DFT results

When an orthorhombic (Pca2_1) ZrO₂(111) ferroelectric capacitor with Ru(0001) electrodes at zero bias (6 cation planes thick, hcp Ru strained to fit the film, abrupt single-domain model, polarization counted from cubic fluorite, polarized from bottom to top, with one O vacancy just under cation plane 3 from the bottom (by its place in the cubic fluorite), on a site that is fourfold in the bulk, one per 46 Å², neutral cell) is calculated with spin-polarized r2SCAN+rVV10 on geometries relaxed without spin (remark: not checked against measurements), the energy of vacancy formation (uncorrected, O₂ reservoir at 0 K) is 6.37 eV.